First-principles data

[optB88-vdW//rev-vdW-DF2] surface reaction AlHCl2_ads → AlHCl_ads + Cl_ads on single-crystal Ir(111) (remark: the same calculation in rev-vdW-DF2 missed its lab check): energy of the transition state relative to the gas-phase reactant = -2.63 eV
[r2SCAN meta-GGA] Ti at the coincidence-site interface joining Mo(110) to TiN(001), most compressed Mo site, solute density 1/0.84 nm⁻², coincidence cell 12:10, twist 26.2°, ε(TiN) = -1.9%, -4.1% (remark: not checked against measurements; an idealized interface, with no sites tried inside the TiN): segregation energy from a substitutional site in bulk Mo (negative if bound) = 0.39 eV
[DFT (PBEsol)] amorphous SiO2 with 4.1 OH/nm², band of the O-H stretch of hydrogen-bonded OH bonded to Si (the higher in wavenumber of 2 such; one mode per cell) at the reacting site before the step O-H* + O-SiH3* → (O)2SiH2* + H2 (earlier: SiH3(NiPr2) binds at O-H and loses NiPr2 as HNiPr2), computational cell 1.5 nm² in area (remark: not checked against measurements; one small patch, and a learned potential made the glass): infrared intensity (per cell, field normal to the surface) = 20 km/mol
[transition-state theory on rev-vdW-DF2//r²SCAN+rVV10 (no better than guessing on published processes)] bare Cu(111) versus methylated amorphous SiO2 (a model of SiOCH), with 2.8 Si-CH3 and 1.4 OH per nm², initial uptake of bis(ethylcyclopentadienyl)ruthenium after the inhibitor methanesulfonic acid (100 Pa; a layer with a one-molecule gap in each cell wherever it stays, which leaves SiOCH with none), partial pressure of the precursor: 10 Pa (remark: this method missed its lab check on sticking probabilities; first steps on ideal surfaces, not a film's selectivity; one patch of a glass that a learned potential made; the slab may have a lower form; this approach missed its lab check on selectivity; uptake on Cu(111) is rough; uptake on SiOCH may be too high): log10 of the uptake rate on Cu(111) over that on SiOCH (250 °C) = 3.0
[B2GP-PLYP-D3(BJ)//ωB97X-D3(BJ)] gas-phase dissociative ionization e⁻ + HfF4(py) → HfF4 + pyridine⁺ + 2 e⁻, py: pyridine (remark: not checked against measurements): thermochemical threshold energy at 0 K = 10.33 eV
[transition-state theory on PBEsol with r²SCAN+rVV10's prefactor] a single Ru adatom on Cu(100) with Al in a quarter of its top layer (remark: not checked against measurements; the added element's arrangement is assumed; the prefactor is assumed, and may be tenfold off): rate per path of exchange with a surface atom (25 °C) = 0.38 s⁻¹, rate per path of exchange with a surface atom (100 °C) = 150 s⁻¹, rate per path of exchange with a surface atom (250 °C) = 140000 s⁻¹, rate per path of exchange with a surface atom (400 °C) = 6.2e+06 s⁻¹
[r²SCAN ΔSCF] Si, nearest-neighbor Bi_Si–Sb_Si pair, charge 0, atom: Si with 3 Si at 2.33 to 2.35 Å and 1 Sb at 2.52 Å, 2.5 Å from the defect (remark: such values missed their lab check; one k-point can split like atoms by about 0.3 eV; the frozen core may make Si's shifts 10 to 20% too large): core-level Si 2p binding-energy shift (relative to the perfect crystal) = 0.07 eV, initial-state part of the Si 2p shift (relative to the perfect crystal) = 0.24 eV, final-state (screening) part of the Si 2p shift (relative to the perfect crystal) = -0.17 eV
[optB88-vdW//rev-vdW-DF2] Langmuir–Hinshelwood step cyclo[C(CHCH)CCHCHCHCH](a) + O(a) → cyclo[C(CHCH)CCCHCHCH](a) + OH(a) over Mo(321) (remark: not checked against measurements): reaction energy (each species adsorbed separately) = -0.21 eV
[DD-RSH-CAM] 2H-MoSe2, Sn_Mo: zero phonon line (electron capture at charge 0) = 0.88 eV, relaxation energy (electron capture at charge 0) = 0.02 eV, emission peak if radiative (electron capture at charge 0) = 0.86 eV, emission width at 300 K (electron capture at charge 0) = 0.08 eV
[PBE0-D3(BJ)/SMD//B3LYP-D4 with 12 explicit outer waters] [VO2(H2O)4]⁺(aq) + C2H2O4(aq) ⇌ [VO(C2HO4)(OH)(H2O)2]⁺(aq) + 2 H2O, ligand, in any protonation state: oxalate (remark: not checked against measurements, and ωB97M-V/SMD's mean absolute error on binding constants is 1.8 log units; a species often fell apart among outer waters): log10 of the equilibrium constant at 25 °C = -0.7
[HSE06 hybrid DFT] InGaZnO4 in P2/m, no. 10, nearest-neighbor F_i–H_i pair, Ga and Zn ordered in rows, charge +1, spin 1/2, about C1 symmetry, nucleus: O with 1 Ga at 1.91 Å and 2 Zn at 2.01 to 2.02 Å, with the most spin (remark: a lower, rearranged state exists): principal ¹⁷O hyperfine value (smallest in size) = 35.6 MHz, principal ¹⁷O hyperfine value (middle in size) = 35.8 MHz, principal ¹⁷O hyperfine value (largest in size) = -250 MHz, core-polarization part of the isotropic ¹⁷O hyperfine coupling = 82.4 MHz
[LC-ωPBE-D3(BJ)/SMD//B3LYP-D4 with no outer waters] aqueous complex formation ([Sn(H2O)5]^2+ + C3H4N2 = [Sn(C3H4N2)(H2O)3]^2+ + 2 H2O), ligand, in any protonation state: imidazole (remark: the same calculation in ωB97M-V/SMD missed its lab check; the method's mean absolute error on like measurements is 8.8 log units): log10 of the binding constant at 25 °C = 7.2